Simulation summary

According to DFT-r2SCAN, BiSrF6 (space group No. 67) has a crystallographic density D_x of 5.68 g/cc, an energy of cohesion of 4.13 eV/atom and a DOS at the Fermi level of 0.33 per eV per atom.
According to r2SCAN+U+rVV10, molybdenum tetrachloride (MoCl4) (space group No. 2) has a crystallographic density D_x of 3.21 g/cc and a formation energy with respect to competing phases of 35 meV/atom. Measurements on MoCl4 (phase not stated) find a density of 3.192 g/cm³.
According to r2SCAN+rVV10, SnCoC4O4Cl3 (space group No. 146) has a crystallographic density D_x of 2.61 g/cc, a formation energy with respect to competing phases of 247 meV/atom and an energy of cohesion of 5.05 eV/atom.
According to DFT-r2SCAN, Rb2SiAs2 (space group No. 72) has a crystallographic density D_x of 3.57 g/cc, a formation energy with respect to competing phases of -96 meV/atom and an energy of cohesion of 2.96 eV/atom.
At the r2SCAN+rVV10 level, Cs3Sn2Br9 (space group P3m1) shows a crystallographic density D_x of 4.48 g/cc, a formation energy with respect to competing phases of 6 meV/atom and an energy of cohesion of 3.03 eV/atom.
At the DFT-r2SCAN level, GaNiPa (space group No. 189) shows a crystallographic density D_x of 11.50 g/cc, a formation energy with respect to competing phases of -35 meV/atom, an energy of cohesion of 5.15 eV/atom and a DOS at the Fermi level of 0.82 per eV per atom.
According to DFT-r2SCAN, CsSnPO4 (space group P-3) has a crystallographic density D_x of 4.39 g/cc, a formation energy with respect to competing phases of 34 meV/atom and an energy of cohesion of 4.79 eV/atom.
According to DFT-r2SCAN, Zn14Co3Ca2 (space group No. 166) has a crystallographic density D_x of 6.79 g/cc, a formation energy with respect to competing phases of 17 meV/atom, an energy of cohesion of 2.23 eV/atom and a DOS at the Fermi level of 0.43 per eV per atom.
According to DFT-r2SCAN, Mg3Pb (space group Pm-3m) has a crystallographic density D_x of 5.01 g/cc, an energy of cohesion of 2.08 eV/atom and a DOS at the Fermi level of 0.37 per eV per atom.
According to DFT-PBE, HfPH (space group No. 194) has a crystallographic density D_x of 9.16 g/cc, a formation energy with respect to competing phases of 11 meV/atom and an energy of cohesion of 4.91 eV/atom.
According to DFT-r2SCAN, boron oxyfluoride (BOF) (space group No. 38) has a crystallographic density D_x of 2.29 g/cc and an energy of cohesion of 6.00 eV/atom.
According to DFT-r2SCAN, Rb4CoO2F3 (space group P4/nmm) has a crystallographic density D_x of 4.21 g/cc, a formation energy with respect to competing phases of 20 meV/atom and an energy of cohesion of 3.88 eV/atom.
At the r2SCAN+rVV10 level, AgTl2SbSe4 (space group No. 15) shows a crystallographic density D_x of 7.89 g/cc, a formation energy with respect to competing phases of 16 meV/atom, an energy of cohesion of 2.98 eV/atom and a DOS at the Fermi level of 0.42 per eV per atom.
At the DFT-r2SCAN level, WBeN2 (space group No. 186) shows a crystallographic density D_x of 10.35 g/cc, a formation energy with respect to competing phases of -92 meV/atom and an energy of cohesion of 6.25 eV/atom.
According to DFT-r2SCAN, AlCa6Li (space group No. 38) has a crystallographic density D_x of 1.56 g/cc and an energy of cohesion of 2.25 eV/atom.
At the DFT-r2SCAN level, Fe3TaB2 (space group No. 191) (NM calculation) shows a crystallographic density D_x of 10.48 g/cc, an energy of cohesion of 5.85 eV/atom and a DOS at the Fermi level of 0.91 per eV per atom.